DFT results

We ran transition-state theory on HSE06-D3(BJ)//r2SCAN+rVV10 on aniline adsorbed on Si₀.₅Ge₀.₅(100)-(2×1) slab with one H adsorbed on each atom of the surface dimers (in-plane cell area 1.22 nm²) (remark: not checked against measurements; one random arrangement of the alloy) and found that its log10 of the rate constant of molecular desorption in s⁻¹ (150 °C) is 11.3, its log10 of the rate constant of molecular desorption in s⁻¹ (250 °C) is 12.3 and its log10 of the rate constant of molecular desorption in s⁻¹ (350 °C) is 12.9.
We ran transition-state theory on optB88-vdW//r2SCAN+rVV10 on (ethylcyclopentadienyl)(pyrrolyl)ruthenium adsorbed on a full inhibitor layer of butanethiol (bound by BuSH → C4H9S* + ½ H2; 5.7 per nm²) on bare Ru(0001) (1.57 nm² cell) (remark: not checked against measurements; with estimated vibrations) and found that its log10 of the rate constant of molecular desorption in s⁻¹ (150 °C) is 11.1 and its log10 of the rate constant of molecular desorption in s⁻¹ (250 °C) is 12.4.
When HfCl4 adsorbed on a full inhibitor layer of benzenethiol (bound by PhSH → C6H5S* + ½ H2; 5.4 per nm²), less one molecule per cell, on bare Cu(111) slab (in-plane cell area 1.48 nm²) is calculated with transition-state theory on optB88-vdW//r2SCAN+rVV10 (remark: not checked against measurements; with estimated vibrations), the log10 of the rate constant of molecular desorption in s⁻¹ (150 °C) is 12.4.
We ran transition-state theory on r2SCAN+rVV10 on tricarbonyl(1,3-cyclohexadiene)ruthenium adsorbed on a full inhibitor layer of trimethoxy(propyl)silane (bound by Si(nPr)(OMe)3 + H* → SiC5H13O2* + CH4O; 2.8 per nm²) on amorphous SiO₂ film surface with an areal OH density of 4.1/nm² (in-plane cell area 1.45 nm²) (remark: not checked against measurements; one patch of a glass that a learned potential made; the slab has a lower form; with estimated vibrations) and found that its log10 of the rate constant of molecular desorption in s⁻¹ (150 °C) is 12.2.
When H2 adsorbed on a full inhibitor layer of acetylacetone (enol) (bound by Hacac + OH* → C5H7O2* + H2O; 2.0 per nm²) on amorphous TiO2 with 4.1 OH per nm² (1.46 nm² cell) is calculated with transition-state theory on rev-vdW-DF2//r2SCAN+rVV10 (remark: r2SCAN+rVV10 missed its lab check on layers' densities and losses; one patch of a glass that a learned potential made), the log10 of the rate constant of molecular desorption in s⁻¹ (450 °C) is 13.1.
When MoO2Cl2 adsorbed on a full inhibitor layer of ethanol (bound by EtOH + OH* → C2H5O* + H2O; 5.9 per nm²) on amorphous HfO2 with 6.7 OH per nm² (1.19 nm² cell) is calculated with transition-state theory on HSE06-D3(BJ)//r2SCAN+rVV10 (remark: not checked against measurements; one patch of a glass that a learned potential made; with estimated vibrations), the log10 of the rate constant of molecular desorption in s⁻¹ (250 °C) is 10.7, the log10 of the rate constant of molecular desorption in s⁻¹ (400 °C) is 12.0 and the log10 of the rate constant of molecular desorption in s⁻¹ (550 °C) is 12.8.
We ran transition-state theory on rev-vdW-DF2//r2SCAN+rVV10 on HfCl4 adsorbed on a full inhibitor layer of diethyl disulfide (bound by Et2S2 → 2 C2H5S*; 2.7 per nm²) on bare W(110) slab (in-plane cell area 1.48 nm²) (remark: not checked against measurements; with estimated vibrations) and found that its log10 of the rate constant of molecular desorption in s⁻¹ (150 °C) is 12.7.
We ran transition-state theory on rev-vdW-DF2//r2SCAN+rVV10 on bis(ethylcyclopentadienyl)ruthenium adsorbed on a full inhibitor layer of acetylacetone (enol) (bound by Hacac + OH* → C5H7O2* + H2O; 3.6 per nm²), less one molecule per cell, on amorphous Al₂O₃ film surface with an areal OH density of 7.2/nm² (in-plane cell area 1.11 nm²) (remark: not checked against measurements; one patch of a glass that a learned potential made; the slab has a lower form; with estimated vibrations) and found that its log10 of the rate constant of molecular desorption in s⁻¹ (150 °C) is 11.8.
We ran transition-state theory on optB88-vdW//r2SCAN+rVV10 on B2H6 adsorbed on Si(100)-(2×1):H with one H per dimer atom (in-plane cell area 1.18 nm²) (remark: not checked against measurements) and found that its log10 of the rate constant of molecular desorption in s⁻¹ (150 °C) is 12.4, its log10 of the rate constant of molecular desorption in s⁻¹ (250 °C) is 12.8 and its log10 of the rate constant of molecular desorption in s⁻¹ (350 °C) is 13.1.
When bis(tert-butylimido)bis(dimethylamido)molybdenum adsorbed on a full inhibitor layer of ethanol (bound by EtOH → C2H5O* + ½ H2; 6.7 per nm²), less one molecule per cell, on bare TiN(100) (1.78 nm² cell) is calculated with transition-state theory on r2SCAN+rVV10 (remark: not checked against measurements; with estimated vibrations), the log10 of the rate constant of molecular desorption in s⁻¹ (150 °C) is 12.6.
When bis(diethylamino)silane adsorbed on a full inhibitor layer of aniline (bound by aniline → C6H6N* + ½ H2; 2.6 per nm²) on bare Mo(110) (1.54 nm² cell) is calculated with transition-state theory on rev-vdW-DF2//r2SCAN+rVV10 (remark: not checked against measurements; with estimated vibrations), the log10 of the rate constant of molecular desorption in s⁻¹ (150 °C) is 12.1.
When HfCl4 adsorbed on a full inhibitor layer of butylphosphonic acid (bound by BuPO3H2 + OH* → PC4H10O3* + H2O; 4.5 per nm²), less one molecule per cell, on hydroxylated (-111) surface of monoclinic ZrO₂, with 4.5 bridging OH groups per nm² (in-plane cell area 1.33 nm²) is calculated with transition-state theory on r2SCAN+rVV10 (remark: not checked against measurements; a better pose may have been missed; the reference layer relaxed to a lower form; with estimated vibrations), the log10 of the rate constant of molecular desorption in s⁻¹ (150 °C) is 12.3.